aluminium nitride (AlN), (0001) plane strained biaxially by -1% by GW (G0W0@PBE) -> computed band gap Eg 5.99 eV [experiment: unstrained AlN (wurtzite, P63mc): band gap 6.2 eV (300 K, direct)]
Zn2SeTe (#115), +3% [001] uniaxial strain, lateral dimensions fixed by PBEsol+D3 -> computed band gap Eg 0.83 eV [experiment: unstrained ZnSe0.5Te0.5 (alloy, F-43m): band gap 2.12 eV]
NaCl-type strontium monoxide by LAK -> computed band gap Eg 3.83 eV [experiment: band gap 5.8 eV]
Al2PSb (#115), constrained to the Al2PAs lattice by HSE -> computed band gap Eg 0.93 eV
zinc-blende InP (F-43m), at 2 GPa by HSE06@PBE -> computed band gap Eg 1.52 eV [experiment: InP (F-43m) at ambient pressure: band gap 1.34 eV (298 K)]
gamma-CuBr (F-43m) by PBE0 -> computed band gap Eg 2.10 eV [experiment: band gap 3.08 eV]
YAlN2 (P3m1), at 1.5 GPa by revTPSS -> computed band gap Eg 1.76 eV
Si2GeSn (#115), (001) plane strained biaxially by +2% by DFT-LDA -> computed band gap Eg 0.00 eV
InGaAlAs3 (Imm2) by WC -> computed band gap Eg 0.44 eV
zinc-blende ZnSe (F-43m), +2% biaxial strain in the (001) plane, other dimensions held by GW (G0W0@PBE) -> computed band gap Eg 2.13 eV [experiment: unstrained ZnSe (cubic, F-43m): band gap 2.8 eV]
In4P3Bi (#121) by HSEsol -> computed band gap Eg 0.41 eV
antiperovskite Sc3BPb by DFT-LDA -> computed band gap Eg 0.00 eV
MoTiGe (#156) by PW91 -> computed band gap Eg 0.00 eV
Al2PN (#160) by GGA-PBEsol -> computed band gap Eg 0.00 eV
antifluorite dirubidium telluride by GGA-PBEsol -> computed band gap Eg 1.90 eV [experiment: Rb2Te (phase not stated): band gap 3.3 eV]
HfNbCN (#123) by GGA-PBEsol -> computed band gap Eg 0.00 eV
PtZrGe (#216), (111) plane strained biaxially by +2% by GGA-PBEsol -> computed band gap Eg 0.99 eV
D022 niobium trialuminide (#139), uniaxial [110] strain of -2% by GGA-PBE -> computed band gap Eg 0.00 eV [experiment: unstrained NbAl3 (phase not stated): band gap 0 eV (metallic, no gap)]
rock salt columbium carbide (#225), (001) plane strained biaxially by +1% by PBEsol+SOC -> computed band gap Eg 0.00 eV [experiment: unstrained NbC (NaCl type, Fm-3m): band gap 0 eV (a metal, no gap)]
half-Heusler AlLiSi by rVV10 -> computed band gap Eg 0.25 eV
SiSn (#187), (0001) plane strained biaxially by +0.75% by GGA-PBEsol -> computed band gap Eg 0.00 eV
AlScN2 (#115) by GW (G0W0@PBE) -> computed band gap Eg 3.16 eV
Nb2CuRu (#123) by PBE+D2 -> computed band gap Eg 0.00 eV
fluorite-type Sn2Pt, uniaxial [111] strain of -3% by DFT-LDA -> computed band gap Eg 0.00 eV